Task: estimate the PBEsol on r²SCAN geometries result for Co solute in NZr (space group Fm3̄m, #225) (Δμ_i ≤ 0 and vacancy E_f ≥ 0 as the only bounds on the rich limits, no limits from other compounds) (remark: not checked against measurements).
Answer: equilibrium interstitial diffusion activation energy Q in the Zr-rich limit, measured from its lowest-energy site 4.26 eV and equilibrium interstitial diffusion activation energy Q in the N-rich limit, measured from its lowest-energy site 5.06 eV

Q: What does r²SCAN+rVV10 give for a free-standing (0001) film of 6 cation layers cut from layered hexagonal (P63/mmc) ZnO (indexed on a 3.4 × 3.4 × 4.4 Å cell, bare) (remark: not checked against measurements)?
A: The average metal–oxygen bond distance for surface O bonded to 4 cations is 2.04 angstrom and the mean Bader charge of 4-coordinate oxygen at the surface is -1.26 e.

Q: What does HSE06 give for migration of the Zn interstitial in Si (path: the lowest for long-range travel, charge 0)?
A: The E_mig is 0.96 eV.

Q: What does r²SCAN+rVV10//rev-vdW-DF2 give for the reaction Ti(N(CH3)2)3Cp(g) + 1/2 [Al(N(CH3)2)3]2(g) + 15/2 H2(g) → TiAl(s) + 3 HN(CH3)2(g) + 3 CH3NCH2(g) + 5 CH4(g) (remark: this method missed its lab check, putting depositions too far uphill)?
A: The electronic energy change of the reaction, ΔE is 0.57 eV, the Gibbs reaction energy at 200 °C, all gases at 1 bar each is -1.08 eV, the Gibbs reaction energy at 300 °C, all gases at 1 bar each is -1.59 eV and the Gibbs reaction energy at 400 °C, all gases at 1 bar each is -2.07 eV.

Task: estimate the PBEsol result for perovskite SrHfO₃ with 1 substitutional Al_Hf and 1 interstitial H in 8 formula units (most stable configuration found, fully relaxed, P1 symmetry, pseudocubic a ≤ b ≤ c) (remark: the same calculation in r2SCAN+rVV10 missed its lab check; the cell is polar, so this may be a frozen ferroelectric's response).
Answer: soft-mode frequency ω_s in the a direction 61 cm⁻¹, polar soft-mode frequency ω_SM along b 61 cm⁻¹, frequency of the c-polarised soft phonon 61 cm⁻¹, relative weight of the soft mode in the phonon part of the permittivity (E ∥ a) 0.11, fraction of the b-axis ionic permittivity due to the soft mode 0.18 and soft-mode share of the c-axis lattice permittivity 0.16

Q: What does PBEsol give for polar orthorhombic (Pca21) ZrO2 ((001) film at -1% biaxial strain) (remark: not checked against measurements)?
A: The mean static relative permittivity at constant strain is 25.4, the out-of-plane static dielectric constant at fixed strain is 26.8, the average high-frequency dielectric constant ε_∞ is 5.53, the static relative permittivity ε_r along the long axis a at constant strain is 21.9, the strain-clamped static dielectric constant ε_bb is 27.4 and the static dielectric constant along the polar c axis at fixed strain is 26.8.

Q: What does r²SCAN+rVV10 give for the etch step *RhCl + *Cl → RhCl2(g) (the Rh is an adatom, and takes Cl from the terrace) on Rh(111) with 1.0 Cl per nm² on its terrace (0.99 nm² cell) (remark: not checked against measurements; a higher saddle may lie on the way; r2SCAN+rVV10's magnetism here may be an artefact; the open-shell product is less sure)?
A: The overall energy barrier, desorption included (largest energy rise from any state to any later state) is 4.56 eV.

Task: estimate the PBE0-D3(BJ)/SMD//B3LYP-D4 result for the HCl-assisted H₂O₂ oxidation of the Si-Si bond of the Si model cluster Si(SiH₃)₂(OH)-SiH₃ in aqueous solution (multi-step oxidation pathway, 3 extra explicit waters, 1 mol L⁻¹ pre-associated etchant) (remark: this method missed its lab check; the change with temperature is unreliable).
Answer: common logarithm of the transition-state theory (TST) rate per bond per second with 1 molar pre-associated etchant at 80 °C -4.0

Task: estimate the rev-vdW-DF2 result for an ordered monolayer of the thiol C11H24OS (R-SH → RS* + H*, R = 11-hydroxyundecyl, H* on a surface anion) on bare monoclinic HfO2(001) (2.53 molecules per nm², 2 per cell) (remark: this kind of calculation missed its lab check; such changes were mostly too negative; includes a rearrangement of the surface).
Answer: Φ_coated − Φ_uncoated (step in E_vac at zero band bending) -1.12 eV

Q: What does PBEsol give for Si at the (10-13)[1-210] symmetric tilt grain boundary in hcp Ru (one solute atom per 0.67 nm²) (remark: the same calculation in r2SCAN missed its lab check)?
A: The E_seg at the most favorable segregation site, relative to a substitutional site in bulk Ru (negative if bound) is -0.72 eV.

Q: What does r²SCAN ΔSCF on r²SCAN+rVV10 geometries give for a surface Al atom (bonded to 6 Ni and 2 Al, and to O of the adsorbate; 0.4 Å above the adsorbate-free surface's top heavy atom) beside intact adsorbed SiMe3(OMe) on clean NiAl(110) surface (surface coverage 1.08 nm⁻²) (remark: its lab check passed, but had no case like this; its calibration, in a metal, may not carry over)?
A: The Al 2p3/2 core-electron binding energy (CEBE) from E_F on a scale anchored to one measured line is 72.87 eV.

Task: estimate the r2SCAN result for Co at the Σ9 (111)/(-1-15)[1-10] asymmetric tilt grain boundary in fcc Cu (one solute atom per 1.00 nm²) (remark: not checked against measurements).
Answer: free-surface segregation energy, ΔE_seg^FS, relative to substitutional solute in bulk Cu, for the lowest-energy site on either fracture surface (negative = segregation favored) 0.01 eV

Task: estimate the harmonic transition-state theory on rev-vdW-DF2 result for the decomposition of surface-bound CH₃CH₂I to surface-bound CH₃CHI and hydrogen adatom on Mo(110) (remark: this method missed its lab check on barriers; the path may rise further; only an estimate, as no saddle converged; a reactant or product has no intact minimum; further bonds break past the saddle).
Answer: log10(k_f/s⁻¹) at 200 °C 8.9, log10(k_f/s⁻¹) at 300 °C 9.3, log10(k_f/s⁻¹) at 400 °C 9.7 and log10 of the fraction of gas-phase collisions with the surface that lead to reaction at 300 °C 0.0

Q: What does r2SCAN give for an O vacancy with added 2 Cl near the interface of amorphous SiO₂ on amorphous InGaZnO₄ (model 2) (0.5 Å from interface 1 on the amorphous InGaZnO₄ side) (remark: one site in one model; includes a wider rearrangement of the stack; a lower structure may be missing; not checked against measurements)?
A: The binding energy of 2 Cl relative to free atoms (positive = bound), with the Fermi level at the valence band maximum of amorphous InGaZnO₄ is 3.52 eV, the total energy gain from adding 2 free Cl atoms, with the Fermi level in the middle of the gap of amorphous InGaZnO₄ is 5.03 eV and the total detachment energy of 2 Cl to free atoms, Fermi level at the conduction band edge of amorphous InGaZnO₄ is 6.54 eV.

Q: What does r2SCAN give for cleavage on the (111) plane of ZnS (space group F-43m) (cut between atomic planes 2.34 Å apart, with Zn outermost on one side and S on the other) (remark: may depend on the slab's thickness; on a k-mesh that may miss the band edges)?
A: The computed E_g in the large-separation limit of rigid cleavage is 0.00 eV.

Q: What does HSE06 on r²SCAN geometries give for an O atom (bonded to 4 In at 2.10 to 2.26 Å) in amorphous In-Ga oxide (In:Ga = 3:1) (defect-free, quenched sample 3) (remark: such values missed their lab check; a learned potential made the glass)?
A: The C_Q(¹⁷O) is -1.70 MHz.

Task: estimate the r2SCAN result for Ru diffusion by exchange with a vacancy in IrO₂ (space group P4₂/mnm, #136) (Ir-site substitutional–vacancy pair, vacancy also on the Ir site).
Answer: q_Bader(Ru) at the transition state 1.95 e, magnetic moment of Ru at the transition state 0.26 Bohr magnetons, transition-state relaxation volume 3.3 Å³ and minimum Ru-O distance at the transition state 1.79 angstrom

Task: estimate the LAK + Landauer transport result for the Σ7 (0001) twist grain boundary in hcp Re (remark: the same calculation in r2SCAN missed its lab check).
Answer: resistance-area product 0.622 fΩ m², mean probability of electron backscattering at the interface 47.6 % and Landauer conductance per unit area 0.7658 ×10¹⁵ S/m²

Task: estimate the LDA result for wurtzite-structure AlN with 8.33% of its cation sites occupied by B ((0001) growth plane, +1% biaxial strain, disorder represented by a single quasi-random Al₄₄B₄N₄₈ supercell) (remark: the same calculation in r2SCAN+rVV10 missed its lab check).
Answer: high-frequency dielectric constant perpendicular to the c axis 4.56 and out-of-plane optical dielectric constant (parallel to c) 4.74

Task: estimate the r²SCAN+rVV10 result for Pca2₁ Hf₀.₅Zr₀.₅O₂ with 6.25% Y on cation sites, compensated by vacancies on 1.56% of O sites (in-plane lattice fixed to the polar phase's (111) plane at -3% biaxial strain, most stable orientation of this phase, one Hf₁₅Zr₁₅Y₂O₆₃ special quasirandom structure).
Answer: mean Y charge state from Bader partitioning, positive for electron loss 2.23 e, mean Hf charge state from Bader partitioning, positive for electron loss 2.72 e, mean Zr charge state from Bader partitioning, positive for electron loss 2.68 e and mean O charge state from Bader partitioning, positive for electron loss -1.36 e

Q: What does PBEsol give for polar orthorhombic (Pca21) HfO2 with Al on 6.25% of the cation sites and compensating vacancies on 1.56% of the O sites ((111) film at -2% biaxial strain, one quasi-random Hf30Al2O63 cell) (remark: not checked against measurements; the polar phase is strongly distorted)?
A: The mean static relative permittivity at constant strain is 27.6, the out-of-plane static dielectric constant at fixed strain is 25.4, the average high-frequency dielectric constant ε_∞ is 5.00, the static relative permittivity ε_r along the long axis a at constant strain is 19.7, the strain-clamped static dielectric constant ε_bb is 31.0 and the static dielectric constant along the polar c axis at fixed strain is 32.1.

Task: estimate the HSE06 result for a threefold-coordinated Si atom with one dangling bond and three O neighbours, near the interface between SiO₂ and Si(110) (4.3 Å from interface 2 on the amorphous SiO₂ side) (remark: one site in one model; one charge is only metastable; this method missed its lab check).
Answer: ε_vert(-1→0) − E_V(Si) 0.66 eV, E_rel (q: -1 → 0, after the vertical transition) 1.35 eV and ΔQ (0/-1) 2.3 amu^½ Å

Task: estimate the harmonic transition-state theory on r²SCAN+rVV10//rev-vdW-DF2 result for CHCHCHC(C)C* → CHCHCH* + CCC* on Ni/Si-terminated NiSi(111) (remark: the same calculation in rev-vdW-DF2 missed its lab check on barriers).
Answer: log10(k_f/s⁻¹) at 200 °C 4.8, log10(k_f/s⁻¹) at 300 °C 6.3, log10(k_f/s⁻¹) at 400 °C 7.3 and log10(k_rev/s⁻¹) at 300 °C, per site at unit coverages -0.8

Task: estimate the r²SCAN molecular dynamics result for one impact of a neutral 15 eV He atom on pristine W(100) (normally incident, aimed 1.87 Å from one top-layer W atom and 1.94 Å from another, substrate temperature 0 K, depths relative to the highest substrate atom, negative above it) (remark: one trajectory, not a mean).
Answer: net potential-energy increase ΔE_p after 0.5 fs 0.09 eV, net potential-energy increase ΔE_p after 2.9 fs 0.29 eV, net potential-energy increase ΔE_p after 5.4 fs 0.82 eV, net potential-energy increase ΔE_p after 7.9 fs 1.94 eV, net potential-energy increase ΔE_p after 10.6 fs 3.90 eV and net potential-energy increase ΔE_p after 13.6 fs 9.36 eV